DFT results

r²SCAN predicts that BiTa2O6F (Imma) has a single-crystal elastic constant C11 of 311 GPa, a single-crystal elastic constant C12 of 68.9 GPa, a single-crystal elastic constant C13 of 102 GPa, a single-crystal elastic constant C22 of 281 GPa, a single-crystal elastic constant C23 of 70.9 GPa and a single-crystal elastic constant C33 of 235 GPa.
r²SCAN gives YCoZn (Pnma) a ρλ figure of merit along the worst transport axis of 32.3 ×10⁻¹⁶ Ω m².
r2SCAN+rVV10 predicts that Y2AsI2 (P-3m1) has a closest Y–As contact distance of 2.85 angstrom and a closest Y–I contact distance of 3.13 angstrom.
r²SCAN gives Sc2IrPd3Si4 (P-4m2) a bulk elastic modulus of 164 GPa.